| formula | symmetry | case | theory | remark | result |
|---|---|---|---|---|---|
| InAlS<sub>3</sub> | P6<sub>3</sub>/mmc | - | PBE | - | theoretical band gap 1.27 eV |
| TiSn2SiO8 | P3m1 | - | MS2 | - | electron band mass 0.78 m₀ |
| MoSSe | - | sheet, -1% biaxial strain in its plane | PBEsol | doubtful | ionization potential 5.27 eV |
| Ca<sub>2</sub>OsH<sub>6</sub> | Fm-3m | - | MACE-MPA-0 (machine-learned potential) | - | lowest optical phonon frequency at Γ (imaginary shown as negative) 141.0 cm^-1 |
| GaAl3O6 | R-3 | - | PBE+D3(BJ) | doubtful: it includes the strain energy of another functional's geometry | ΔE<sub>f</sub> -2.80 eV atom⁻¹ |
| Ca<sub>2</sub>BiTaO<sub>6</sub> | I4/m | at 8 GPa | optB88-vdW | - | electron band mass 0.63 m₀ |
| Zn<sub>4</sub>Sn<sub>2</sub>SiGeO<sub>12</sub> | R3 | at 2.5 GPa | PBE | - | atomic volume 10.4 Å^3/atom |
| rhombohedral KNbO3 | R3m | -2% uniaxial strain along [11-20] | PBEsol | - | strain-induced change in total energy 2.866 meV per atom; applied uniaxial stress (σ > 0 for tension) -3.729 GPa |
| NaLiFe<sub>2</sub>As<sub>2</sub> | P4mm | - | MACE-MPA-0 (machine-learned potential) | - | bulk elastic modulus 68 GPa |
| Ti4CN3 | P4/mmm | +2% uniaxial strain along [001] | PBE | - | unit-cell parameter a 3.007 Å; lattice parameter c 8.717 Å; volumetric mass density 5.172 g/cc; average nearest-neighbor distance 2.127 Å; min. N–1NN distance 2.126 Å; d<sub>max</sub> from N to its first coordination shell 2.206 Å |
| SnZnO<sub>2</sub> | P4mm | at 2 GPa | r2SCAN+D3(BJ)-ATM | - | atomic volume 14.7 Å^3/atom |
| PtSSe | - | 2D slab, in-plane ε<sub>xx</sub> = ε<sub>yy</sub> = -3% | r²SCAN | - | average nearest-neighbor distance 2.408 Å; vertical distance between the top and bottom atoms 2.783 Å; min. Se–1NN distance 2.479 Å; d<sub>max</sub> from Se to its first coordination shell 2.487 Å |
| ordered Mo<sub>0.5</sub>W<sub>0.5</sub>Se<sub>2</sub> | - | 2D slab | PBE | - | CBM depth below vacuum 3.80 eV |
| Mo<sub>6</sub>SbS<sub>8</sub> | R-3 | - | PET-OMAD-S (machine-learned potential) | - | atomic volume 17.7 Å^3/atom |
| YI3 | - | sheet | PW91 | - | ionization potential 6.39 eV |
| Mn<sub>3</sub>Ge | Pm-3m | cell parameters taken from Ni<sub>3</sub>Ge | PBEsol | - | average nearest-neighbor distance 2.493 Å; ⟨d⟩ from the Mn site to its 12 NNs 2.493 Å |